First-principles data

Mg2ZnO3 [I4/mmm] (+1.6% uniaxial strain along [001]) was studied in HSEsol, where its calculated smallest direct gap equals 4.982 eV.